{"formula": "V-Cr compound V3Cr", "sg": "Fm-3m, No. 225", "case": "substitutional tantalum impurity at the vanadium site (next to 4 Cr and 4 V), 1-in-24 replacement", "xc": "DFT (PBEsol)", "average DOS within approximately ±0.4 eV of the Fermi level [states/eV per atom]": 1.339}
{"formula": "ordered CdS0.6Se0.4", "sg": "I-4m2, No. 119", "case": "(100) surface, thickness t = 4.2 Å", "xc": "PET-OMAD-S (machine-learned potential)", "γ_surf [J/m^2]": 0.33}
{"formula": "CoSO", "sg": "P3m1", "case": "neutral S vacancy, 27-atom cell", "xc": "DFT (PBEsol)", "total spin magnetic moment of the cell [Bohr magnetons]": 4.066, "largest single-site spin moment (m_max) [Bohr magnetons]": 0.698}
{"formula": "Fe-Co compound Fe3Co", "sg": "Cmmm, No. 65", "xc": "DFT (PBEsol)", "lattice constant a [angstrom]": 2.786, "cell parameter along the b axis [angstrom]": 3.960, "cell length c [angstrom]": 7.930, "D_calc [g/cm^3]": 8.597, "mean nearest-neighbour distance [angstrom]": 2.415, "minimum nearest-neighbour distance [angstrom]": 2.413}